First-principles data

1. MgIr2Zn6, (11-20) film, about 7 Å thick ({10-10} on the underlying hexagonal axes), with Ag for the outermost Zn: GGA-PBEsol density of states within about 0.2 eV of the Fermi level 0.407 states/eV per atom
2. Fe2O3, (100) film, about 10 Å thick, with Co for the outermost Fe: GGA-PBEsol magnetic moment 0.5 μB per atom